DFT results

* baddeleyite-type HfO2, pair made of a substitutional lutetium impurity at the hafnium site and a substitutional fluorine impurity at the oxygen site (Lu_Hf–F_O), charge -1, spin 1/2, on the O site with 3 Hf at a mean 2.08 Å, about C1 symmetry, nucleus: Hf with 6 O at 2.07 to 2.28 Å and 1 F at 2.16 Å, with the most spin: r2SCAN on HSE06 geometries integrated spin magnetization in the atom's Voronoi volume 0.264 electrons